Computed values

crystal; case; functional; remark; result
diffusion of subsurface H toward the Pt(111) surface; 7 H adatoms per cell (14.8 nm⁻²), the most weakly bound one resurfacing from its preferred site at most 2.15 Å deep to its preferred surface site while the rest remain adsorbed; BEEF-vdW on rescaled rev-vdW-DF2 geometries; not checked against measurements; overall barrier (without zero-point energy) 0.22 eV
Ru(0001) whose terrace holds 4.0 Cl atoms per nm²; etch step *RuOCl2 + *Cl → RuOCl3(g) (the Ru is an adatom, and takes Cl from the terrace), surface unit cell of 1.01 nm²; r2SCAN+rVV10; "not checked against measurements; the open-shell product is less sure; the saddle may be that of another motion"; overall barrier (largest rise from any state to a later one, desorption included) 6.06 eV
outward diffusion of C at the W(110) surface; 1.8 C atoms/nm², from its most stable site up to 2.15 Å deep to that on the surface; BEEF-vdW on rescaled rev-vdW-DF2 geometries; -; overall barrier (without zero-point energy) 0.99 eV
B out-diffusion at the Co/Si-terminated CoSi(100) surface; θ_B = 1.3 nm⁻², IS: lowest subsurface minimum at depth ≤ 2.15 Å, FS: lowest on-surface minimum; BEEF-vdW on rescaled rev-vdW-DF2 geometries; "not checked against measurements; a host atom moved far off its site; metastable, as a structure with a displaced host atom lies lower"; overall barrier (without zero-point energy) 0.31 eV